* beta-Ga2O3 in C2/m, r2SCAN-optimized structure: G₀W₀@HSE06 calculated E_g 5.41 eV; vs lab value: band gap 4.85 eV (β)